Simulation summary

DFT-r2SCAN run on an extra Sn atom in amorphous HfO2, charge +1, mean over cells' lowest sites (remark: this method missed its lab check; a learned potential made the glass; an electronic state is unsure) finished: first-neighbour distance of the Sn atom = 2.12 Å